Simulation summary

* Hf₆Sb₂As, (10-10)-oriented slab, thickness ≈ 13 Å, indices referred to the ordered cell, Ti substituted for the outermost Hf: r²SCAN calculated energy band gap 0.00 eV
* V₂RhPt₃(110) slab (Pmm2, No. 25), slab thickness = 4.4 Å: PET-OMat-S (machine-learned potential) surface energy 1.86 J/m^2
* ordered Ta₀.₅Nb₀.₅W₀.₅Mo₁.₅(001) slab (P2₁/m, No. 11), slab thickness = 8.5 Å: GGA-PBEsol surface energy 3.60 J/m^2
* Co₅Pt₄ (I4/mmm, No. 139): GGA-PBEsol V/N 12.7 Å^3/atom
* MoNiAs (P-62m, No. 189), Ge-on-As substitution (3-fold site), on 1 of 9 sublattice sites: DFT-LDA (remark: doubtful: it includes the strain energy of another functional's geometry) energy of substitution 0.00 eV
* CuPd₆AuSn₄ (P-3m1, No. 164), Ag-on-Au substitution, on 1 of 4 sublattice sites: BEEF-vdW mean density of states in a window of roughly ±0.4 eV centred on E_F 0.359 states/eV per atom
* RhTeBr, neutral Te antisite on the Br site in a sheet, relative to the pure elements, supercell of 36 atoms: GGA-PBEsol (remark: doubtful) formation energy E_f 1.19 eV
* Mg₂GaSbN₄ (Pmc2₁, No. 26): optB88-vdW (remark: doubtful) m_h* (harmonic average over directions) 1.458 m_e
* ordered Sc₂LiAl₁.₅Ga₀.₅ (Amm2, No. 38): HSE mean density of states in a window of roughly ±0.4 eV centred on E_F 0.561 states/eV per atom, enthalpy of mixing ΔH_mix from the P4/mbm end members Sc₂LiGa₂ and Sc₂LiAl₂ 0.763 meV/atom
* ZrInSn (Cmcm, No. 63), neutral vacant Zr site, supercell of 36 atoms: GGA-PBEsol mean density of states in a window of roughly ±0.4 eV centred on E_F 0.475 states/eV per atom
* In₅AlP₆ (C2, No. 5), Ge-on-P substitution (site 3 of 3), on 1 of 18 sublattice sites: HSE calculated widest DOS gap near the Fermi level E_F 1.455 eV, calculated energy gap between occupied and unoccupied states 0.000 eV
* BiAlTe₃ (P2₁/m, No. 11): r²SCAN formation energy -0.33 eV atom⁻¹
* Ni₅GeS₂ (I4/mmm, No. 139): HSE (remark: doubtful: it includes the strain energy of another functional's geometry) formation energy -0.35 eV atom⁻¹
* LaIr₂Ge₂ (P4/nmm, No. 129), neutral vacant Ge site (4-fold site), relative to the pure elements, supercell of 30 atoms: MACE-MPA-0 (machine-learned potential) formation energy E_f 1.92 eV
* ZnTe(100) slab (P4₂/mnm, No. 136), slab thickness = 14.8 Å: r²SCAN VBM depth below vacuum 5.55 eV; vs observed: ZnTe (F-43m): ionisation energy 5.79 eV
* Mg₂Pb₃S₃Se₂(11-20) slab (R3m, No. 160), slab thickness = 6.0 Å: PET-OMAD-S (machine-learned potential) surface energy 0.61 J/m^2
* La₂Ni₂O₅ (C2/c, No. 15): GGA-PBEsol mean density of states in a window of roughly ±0.4 eV centred on E_F 0.251 states/eV per atom, degree of spin polarisation around E_F -37.65 %, maximum site-projected spin moment 1.012 Bohr magnetons
* ordered Hg₀.₂Zn₀.₈S₀.₆Se₀.₄ (Imm2, No. 44): PET-MAD-S 1.6+D3(BJ) (machine-learned potential) (remark: without LO-TO splitting) top zone-centre optical mode 308 1/cm
* HfZrBi (I4mm), neutral Bi vacancy, 27-atom cell: OFR2 mean density of states in a window of roughly ±0.4 eV centred on E_F 0.853 states/eV per atom
* ScCo (Pm-3m), (110) surface, 8.7 Å film: HSE (remark: doubtful) E_vac − E_F 4.08 eV
* Ca₅Cu₂Cd (I4/mcm, No. 140), neutral vacant Cu site, relative to the pure elements, supercell of 32 atoms: SevenNet-0 (machine-learned potential) formation energy E_f 0.43 eV
* Mg2Si (Fm-3m), Se substituting for Si, 1 in 16: r²SCAN (remark: doubtful) energy of substitution -0.89 eV
* LaLu₃W₆O₂₄ (P1, No. 1): HSE calculated energy band gap 5.12 eV
* CdHg₂STe₂ (Imm2, No. 44): Stillinger-Weber (force field) (remark: without LO-TO splitting) top zone-centre optical mode 344 1/cm